Calculated properties

Formula, Space group, System, Method, Remark, Energy of substitution [eV]
ZrSnS2Se2, C2/m, "bismuth dopant on a selenium site (Bi(Se)) (next to 1 Sn and 2 Zr), substituted fraction x = 1/8", MACE-MPA-0+D3(BJ) (machine-learned potential), -, 1.05
Sr3BSbO3, P63/mmc, "selenium dopant on an antimony site (Se(Sb)), substituted fraction x = 1/6", HSE06, doubtful: it includes the strain energy of another functional's geometry, 0.08
G-phase MnAl12, -, "rhenium dopant on a manganese site (Re(Mn)), substituted fraction x = 1/4", r²SCAN+rVV10, -, -0.83
GeSb2Te4, R3m, "thallium dopant on a germanium site (Tl(Ge)), substituted fraction x = 1/4", r²SCAN+rVV10, -, -0.15
Y3AlC (yttrium aluminum carbide), Pm-3m, "boron dopant on a carbon site (B(C)), substituted fraction x = 1/8", PBEsol, -, 1.58
NbIr3, Pm-3m, "Cu substituting for Nb, 1 in 8", PBEsol, -, 3.20
mitrofanovite Pt3Te4, R-3m, "silver dopant on a platinum site (Ag(Pt)) (next to 3 Pt and 3 Te), substituted fraction x = 1/12", r2SCAN, -, 1.23
Ag5Cu, Amm2, "Pt substituting for Cu, 1 in 6", r²SCAN+SOC, doubtful: it includes the strain energy of another functional's geometry, -0.53